{"compound": "InLiO", "space_group": "P4/mmm", "system": "+1.5% biaxial strain in the (110) plane", "method": "DFT-PBEsol", "strain normal to the (110) plane [%]": -1.853}